When the gas-phase dissociative electron attachment e⁻ + GeH2(NMe3) → GeH(NMe3) + H⁻ is calculated with ωB97M-V//ωB97X-D3(BJ) (remark: not checked against measurements), the thermochemical threshold E<sub>th</sub>(0 K) is 2.26 eV. When an Al atom (in C4H10Al; bonded to 2 C, and to 2 O of the surface) of reacted AlEt3 (split into C4H10Al (on O) and C2H5 (on Mo)) on Mo(110) with half a monolayer of O adsorbed at three-fold hollows in a (2×1) pattern (coverage 0.89 per nm²) is calculated with r2SCAN on r2SCAN+rVV10 geometries (remark: other products may be lower), the Al Bader charge (ground state) is 2.34 e, the Al Bader charge (core-hole state, incl. hole charge) is 2.50 e and the ΔN<sub>Bader</sub> of the adsorbate (core-hole state minus ground state, overestimates charge transfer) is 0.46. We ran optB88-vdW//r2SCAN+rVV10 on the reaction [C5H9O2]* + Hf(NMe2)4 → NMe2* + [C5H9O2]Hf(NMe2)3 (Hf(NMe2)4 = tetrakis(dimethylamido)hafnium) at a full inhibitor layer of pivalic acid (bound by tBuCOOH + OH* → C5H9O2* + H2O; 2.8 per nm²), less one molecule per cell, on a-SiO<sub>2</sub> with a surface OH coverage of 4.1 per nm² (1.45 nm² cell) (remark: not checked against measurements; an unconfirmed saddle; one patch of a glass that a learned potential made; the slab has a lower form) and found that its E<sub>TS</sub> relative to the separated reactants is 0.05 eV and its barrier height measured from the adsorbed state is 1.37 eV. We ran r2SCAN meta-GGA on silicon (space group Fd-3m) (under a constant hydrostatic tension of 2 GPa, in tension along [100], other stresses relaxed, stress and strain counted from the hydrostatic state) and found that its spacing of the Si-Si neighbours stretched most by the load at 0% strain in tension is 2.373 angstrom, its spacing of the Si-Si neighbours stretched most by the load at 1% strain in tension is 2.377 angstrom, its spacing of the Si-Si neighbours stretched most by the load at 2.5% strain in tension is 2.383 angstrom, its spacing of the Si-Si neighbours stretched most by the load at 5% strain in tension is 2.395 angstrom, its spacing of the Si-Si neighbours stretched most by the load at 7.5% strain in tension is 2.409 angstrom and its spacing of the Si-Si neighbours stretched most by the load at 10% strain in tension is 2.425 angstrom. When the reaction Ru(tmm)(CO)3 → Ru(tmm)(CO)2* + CO* (Ru(tmm)(CO)3 = tricarbonyl(trimethylenemethane)ruthenium) at a full inhibitor layer of 1-hexyne (bound by BuCCH → C6H9* + ½ H2; 6.3 per nm²), less one molecule per cell, on bare Ru(0001) (1.57 nm² cell) is calculated with r2SCAN+rVV10 (remark: not checked against measurements; other bonds change too; the top may be a constrained point on the way into the layer), the E<sub>TS</sub> relative to the separated reactants is 2.93 eV and the shift of the transition-state energy by the inhibitor, inhibited less uninhibited surface, each at its best site is 6.86 eV. When WSi<sub>2</sub>(s) formation via WO<sub>2</sub>Cl<sub>2</sub>(g) + 12 SiHCl<sub>3</sub>(g) → WSi<sub>2</sub>(s) + 8 SiCl<sub>4</sub>(g) + 2 SiCl<sub>3</sub>OH(g) + 5 H<sub>2</sub>(g) is calculated with RPBE//rev-vdW-DF2 (remark: this method missed its lab check, putting depositions too far uphill), the reaction energy without zero-point or thermal corrections is -1.90 eV, the Gibbs free energy change at 200 °C for gaseous reactants and products each at 1 bar is -2.01 eV, the Gibbs free energy change at 300 °C for gaseous reactants and products each at 1 bar is -2.03 eV and the Gibbs free energy change at 400 °C for gaseous reactants and products each at 1 bar is -2.06 eV. We ran HSE06 on r2SCAN geometries on an O atom (bonded to 2 In and 1 Zn; to 3 In and 1 Zn without the defect; 2.98 Å from the defect) at interstitial H (charge -1; as a hydroxyl; nearest metals Zn at 2.5 Å, Ga at 2.5 Å, In at 2.6 Å, In at 2.7 Å and Zn at 3.0 Å) in reduced-density amorphous InGaZnO<sub>4</sub> (ρ = 5.24 g cm⁻³) (remark: such values missed their lab check; a learned potential made the glass; metals trap two of the electrons, and in HSE06 such forms are almost never as stable as charge +1; includes a lasting rearrangement of the glass) and found that its ¹⁷O quadrupole coupling C_Q (eQV_zz/h) is 3.82 MHz. When a C atom (in C8H8O2Ru; bonded to O and Ru, and to Cu of the surface; one of 2 alike) of reacted tricarbonyl(1,3-cyclohexadiene)ruthenium (split into C8H8O2Ru (on Cu) and CO (on Cu)) on bare Cu(111) (coverage 1.14 per nm²) is calculated with r2SCAN ΔSCF on r2SCAN+rVV10 geometries (remark: its lab check passed, but had no case like this; other products may be lower), the Fermi-referenced C 1s XPS binding energy calibrated to a single measured peak is 286.08 eV. When an In atom (bonded to 6 O; to 5 O without the defect; 3.84 Å from the defect) at an O vacancy (charge +2; the missing O was bonded to 4 In; nearest metals In at 2.2 Å, In at 2.3 Å, In at 2.3 Å, In at 2.7 Å and In at 3.6 Å) in amorphous In<sub>2</sub>O<sub>3</sub> is calculated with r2SCAN meta-GGA (remark: such values missed their lab check, which had only other elements; a learned potential made the glass; includes a lasting rearrangement of the glass; the sign means little, as η is near 1), the ¹¹⁵In NMR quadrupolar coupling parameter C_Q is -190 MHz and the quadrupolar asymmetry is 0.99. When an O atom (of a hydroxyl; neighbours Zn at 1.99 Å (which has 4 O), In at 2.13 Å (5 O), Zn at 2.41 Å (5 O); H at 1.000 Å; 1.0 Å from the defect) at interstitial H (charge +1; as a hydroxyl; nearest metals Zn at 2.4 Å, Zn at 2.4 Å, In at 2.6 Å, Zn at 2.8 Å and Zn at 2.9 Å) in In-Ga-Zn oxide (amorphous, 3:1:1 metal atomic ratio) (1 eV broadening, energy scale calibrated to ZnO's measured peak) is calculated with LAK with a full core hole on r2SCAN geometries (remark: not checked against measurements; a learned potential made the glass), the O K-edge absorption cross section at the 1st of 3 peaks is 0.74 Mb, the oxygen K-edge photoabsorption cross section at peak 2 of 3 is 1.25 Mb and the O K-edge XAS peak height (absolute cross section, 3rd of 3 peaks) is 1.03 Mb. We ran RPBE//rev-vdW-DF2 on the reaction Ni(EtCp)2* → Ni(EtCp)* + (EtCp)* on Al/Ni-terminated NiAl(110) (remark: the saddle is mainly another motion than the bond's breaking) and found that its apparent activation energy relative to the gas-phase reactant is 1.34 eV. When an isolated pair of neutral Ar and Fe atoms (lowest electronic state found, head-on collision, by centre-of-mass energy) is calculated with scalar-relativistic r2SCAN (remark: not checked against measurements), the minimum approach distance at an energy of 1 eV is 2.039 angstrom, the minimum approach distance at an energy of 3 eV is 1.768 angstrom, the minimum approach distance at an energy of 10 eV is 1.470 angstrom, the minimum approach distance at an energy of 30 eV is 1.200 angstrom, the minimum approach distance at an energy of 100 eV is 0.907 angstrom and the minimum approach distance at an energy of 300 eV is 0.693 angstrom. We ran HSE06 hybrid DFT on N on O's site in cubic Y2O3 (space group Ia-3) (charge 0, spin 1/2, about C1 symmetry, nucleus: O with 4 Y at 2.22 to 2.34 Å, 4.6 Å from the atom with the most spin) and found that its ¹⁷O A<sub>iso</sub> is -6.45 MHz, its b(¹⁷O) in A∥ = a + 2b is -2.65 MHz, its C<sub>Q</sub>(¹⁷O) is -0.69 MHz, its η<sub>EFG</sub> is 0.85, its atomic spin population (Voronoi partitioning) is 0.015 electrons and its PAW-sphere s spin population of the atom is 0.001 electrons. When a two-atom system of uncharged H and Ru in free space (lowest electronic state found, relative to the separate atoms) is calculated with scalar-relativistic PBE0 (remark: not checked against measurements), the E<sub>int</sub> at R = 1.2 Å is -0.619 eV and the E<sub>int</sub> at R = 1.3 Å is -1.708 eV. When a C vacancy near the interface of SiO2 on 4H-SiC(11-20) (0.8 Å into the 4H-SiC from interface 2, at a site bonded to 1 O + 3 Si) is calculated with HSE06 hybrid DFT (remark: one site in one model; a charge may be bound only by the small cell; an unsure charge correction; this method missed its lab check), the effective correlation energy U for defect charge q = -2 is -2.80 eV. When solute W atoms in nickel monosilicide (space group Pnma) (rich limits set by the pure elements or spontaneous vacancies, ignoring other compounds) is calculated with optB86b-vdW on r2SCAN geometries (remark: the same calculation in r2SCAN missed its lab check), the equilibrium activation energy Q for diffusion via Ni vacancies in the Ni-rich limit, measured from its lowest-energy site is 3.91 eV and the activation energy for Ni-vacancy-mediated diffusion at equilibrium under Si-rich conditions, referenced to the most stable site is 2.93 eV. When a Ge atom (in GeH; bonded to H, and to 4 W of the surface) of reacted GeH4 (split into GeH (on W) and 3 × H (on W)) on bare (110)-oriented tungsten surface (coverage 0.88 per nm²) is calculated with RPBE ΔSCF on r2SCAN+rVV10 geometries (remark: its lab check passed, but had no case like this; a 3p hole stands in for the 3d one; other products may be lower), the Fermi-referenced Ge 3d5/2 XPS binding energy calibrated to a single measured peak is 28.64 eV. When the reaction [C5H7O2]* + Ru(tmm)(CO)3 → [C5H7O2]Ru(tmm)(CO)2* + CO (Ru(tmm)(CO)3 = tricarbonyl(trimethylenemethane)ruthenium) at a full inhibitor layer of acetylacetone (enol) (bound by Hacac + OH* → C5H7O2* + H2O; 3.6 per nm²) on amorphous Al2O3 with 7.2 OH per nm² (1.11 nm² cell) is calculated with optB88-vdW//r2SCAN+rVV10 (remark: not checked against measurements; an unconfirmed saddle; one patch of a glass that a learned potential made; the slab has a lower form), the E<sub>TS</sub> relative to the separated reactants is 0.96 eV and the barrier height measured from the adsorbed state is 1.68 eV. We ran binary-encounter-Bethe (BEB) theory on Hartree-Fock orbitals with an ωB97M-V threshold on gaseous Si2H5 (name: disilanyl radical) (remark: not checked against measurements) and found that its electron-impact total ionization cross section (TICS) at 10 eV is 0.327 Å², its electron-impact total ionization cross section (TICS) at 12 eV is 0.738 Å², its electron-impact total ionization cross section (TICS) at 15 eV is 2.01 Å², its electron-impact total ionization cross section (TICS) at 20 eV is 4.29 Å², its electron-impact total ionization cross section (TICS) at 30 eV is 7.23 Å² and its electron-impact total ionization cross section (TICS) at 50 eV is 8.85 Å². When the gas-phase reaction ZrCl(NH2)3 → Zr(NH2)3 + Cl is calculated with a collision-limit estimate on r2SCAN-D4//PBE0-D3(BJ) (remark: not checked against measurements), the maximum possible log10 k∞ at 200 °C, k∞ in s⁻¹ is -39.3, the maximum possible log10 k∞ at 300 °C, k∞ in s⁻¹ is -29.6 and the maximum possible log10 k∞ at 400 °C, k∞ in s⁻¹ is -22.7. We ran r2SCAN + Boltzmann transport with a constant relaxation time on L12 ScRh<sub>3</sub> (r2SCAN structure) (remark: this method missed its lab check on Hall coefficients for a constant mean free path; the mean Hall coefficient's sign depends on the scattering that is assumed) and found that its low-field Hall coefficient R<sub>0</sub> at T = 295 K is 1.14 ×10⁻¹⁰ m³/C. We ran r2SCAN meta-GGA on a freestanding 0.84-nm-thick (110)-oriented thin film of rhodium aluminide (space group Pm-3m) (4 atomic layers) and found that its relaxed interlayer distance between layers 1 and 2 from the top is 2.091 angstrom, its relaxed interlayer distance between layers 2 and 3 from the top is 2.092 angstrom and its relaxed interlayer distance between layers 3 and 4 from the top is 2.091 angstrom. When the dissociation of TiHCl into TiCl and H in the gas phase is calculated with CCSD(T)//ωB97X-D3(BJ) (remark: not checked against measurements), the bond dissociation energy at 0 K is 2.88 eV. We ran binary-encounter-Bethe (BEB) theory on Hartree-Fock orbitals with an ωB97M-V threshold on gaseous SiH3(hfac) (name: (hexafluoroacetylacetonato)silane) (remark: not checked against measurements) and found that its maximum total EI cross section is 18.2 Å² and its E(σ<sub>max</sub>) for electron-impact ionization is 105 eV. When the gas-phase DI channel e⁻ + LaOF → 2e⁻ + LaF⁺ + O is calculated with ωB97M-V//ωB97X-D3(BJ) (remark: not checked against measurements), the thermochemical threshold E<sub>th</sub>(0 K) is 12.77 eV. When one In atom on free-standing monolayer 1H-WSe2 with two neighbouring Se vacancies in the upper face is calculated with HSE06+rVV10 on r2SCAN+rVV10 geometries (remark: the same calculation in r2SCAN+rVV10 missed its lab check), the E<sub>b</sub> at the lowest-energy site, relative to the free atom (positive = bound) is 2.52 eV, the transition-state energy for penetration relative to the free atom is 2.18 eV, the energy relative to an adatom on the pristine sheet at its deepest site is -1.65 eV and the transition-state energy for passing through the sheet, relative to an adatom on the pristine sheet is 3.06 eV. When the reaction RhCl(CO)2* + BH2* → Rh(CO)2* + BH2Cl* on Rh(211) is calculated with harmonic transition-state theory on r2SCAN+rVV10//rev-vdW-DF2 (remark: the same calculation in rev-vdW-DF2 missed its lab check on barriers; the slab's lower magnetic state isn't used), the log10 of the forward rate coefficient in s⁻¹ per surface site at 200 °C, for unit coverages of the reactants is 1.4, the log10 of the forward rate coefficient in s⁻¹ per surface site at 300 °C, for unit coverages of the reactants is 3.3, the log10 of the forward rate coefficient in s⁻¹ per surface site at 400 °C, for unit coverages of the reactants is 4.7 and the log10 k<sub>b</sub> (s⁻¹ per site, unit coverages) at 300 °C is 6.5. We ran r2SCAN-D4//PBE0-D3(BJ) on the gas-phase reaction Zr(NMe2)3(NEtMe) → Zr(NHMe)(NMe2)3 + C2H4 (remark: not checked against measurements) and found that its reaction enthalpy at 298 K is 93.3 kJ mol⁻¹. When the reaction N2O* → N2* + O* on Co(0001) is calculated with RPBE//rev-vdW-DF2, the apparent activation energy relative to the gas-phase reactant is 0.34 eV. When V_Si on the Si–Ta-terminated C40 TaSi<sub>2</sub>(11-20) surface (ideal cut, lowest-energy termination) is calculated with RPBE + transition-state theory with r2SCAN vibrations (remark: the same calculation in r2SCAN missed its lab check on pure metals' adatoms; its lowest form is Si vacancy plus Si on Ta's site plus Ta on Si's site; this ideal face wouldn't be stable in equilibrium), the log10 of the single-defect diffusivity transverse to [001] in cm² s⁻¹ at 300 °C is -14.4, the log₁₀ δD (surface mass transport, cm³/s, 100 °C, across [001], stoichiometric) is -44.8, the log₁₀ δD (surface mass transport, cm³/s, 300 °C, across [001], stoichiometric) is -32.2 and the log₁₀ δD (surface mass transport, cm³/s, 400 °C, across [001], stoichiometric) is -28.7. When Sc<sub>3</sub>SnB (space group Pm-3m) (r2SCAN structure) is calculated with LAK + Boltzmann transport with a constant mean free path (remark: not checked against measurements), the orbital MR (B ⊥ I, Bλ = 100 T nm, three-axis average) is 8.1 %, the orbital MR (B ⊥ I, Bλ = 1000 T nm, three-axis average) is 170 %, the longitudinal orbital magnetoresistance Δρ/ρ at Bℓ = 100 T nm, averaged over three axes is 4.1 % and the longitudinal orbital magnetoresistance Δρ/ρ at Bℓ = 1000 T nm, averaged over three axes is 45 %. When the gas-phase reaction CH3CHNH → CH2CHNH + H is calculated with rev-vdW-DF2//PBE0-D3(BJ) (remark: not checked against measurements), the reaction enthalpy at 298 K is 376.5 kJ mol⁻¹.